Q: What does HSE06 ΔSCF on r2SCAN+rVV10 geometries give for a surface Al atom (bonded to 3 O, and to N of the adsorbate; 0.3 Å above the adsorbate-free surface's top heavy atom; one of 2 alike) beside intact adsorbed SiH(NMe2)3 on bare alpha-Al$_2$O$_3$ (0001) (coverage 0.73 per nm²) (remark: its lab check passed, but had no case like this; its calibration, in a metal, may not carry over)?
A: The Al 2p3/2 binding energy (referenced to the vacuum level of the adsorbate-free surface, calibrated to one measured line) is 78.29 eV.

Q: What does PBEsol ΔSCF on r2SCAN+rVV10 geometries give for a surface Al atom (bonded to 6 Ru and 2 Al, and to W of the adsorbate; 0.3 Å below the adsorbate-free surface's top heavy atom) beside intact adsorbed WCl5 on clean RuAl(110) (coverage 1.00 per nm²) (remark: its lab check passed, but had no case like this; its calibration, in a metal, may not carry over; at best metastable, as a reacted form is lower)?
A: The aluminum 2p3/2 electron binding energy below the Fermi level after calibration against a single experimental peak is 71.38 eV.

Task: estimate the r2SCAN ΔSCF on r2SCAN+rVV10 geometries result for a surface Al atom (bonded to 3 N, and to C of the adsorbate; 0.1 Å above the adsorbate-free surface's top heavy atom) beside intact adsorbed AlMe3 on clean AlN(10$\bar{1}$0) (coverage 1.08 per nm²) (remark: its lab check passed, but had no case like this; its calibration, in a metal, may not carry over; at best metastable, as a reacted form is lower).
Answer: Al 2p3/2 binding energy (referenced to the vacuum level of the adsorbate-free surface, calibrated to one measured line) 78.09 eV

Q: What does PBEsol ΔSCF on r2SCAN+rVV10 geometries give for a surface Al atom (bonded to 6 Ni and 4 Al, and to O of the adsorbate; 0.1 Å above the adsorbate-free surface's top heavy atom; one of 2 alike) beside intact adsorbed CF3COOH on clean NiAl(110) (coverage 1.08 per nm²) (remark: its lab check passed, but had no case like this; its calibration, in a metal, may not carry over)?
A: The aluminum 2p3/2 electron binding energy below the Fermi level after calibration against a single experimental peak is 72.70 eV.